Calculated properties

At the HSE06 level, a Zn atom occupying a Si lattice site (Zn_Si) in β-silicon nitride (charge -1, spin 1/2, about Cs symmetry, nucleus: N with 2 Si at 1.74 Å and 1 Zn at 1.99 Å, with the most spin) shows an isotropic part of the nitrogen-14 hyperfine tensor of 26.5 MHz, a nitrogen-14 anisotropic hyperfine parameter (A∥ − a)/2 of 36.2 MHz, a ¹⁴N quadrupole coupling constant e²qQ/h of 4.54 MHz, an EFG asymmetry parameter η of 0.56, a net spin within the atom's Voronoi cell of 0.742 electrons and a s contribution to the site's PAW-sphere spin magnetisation of 0.019 electrons.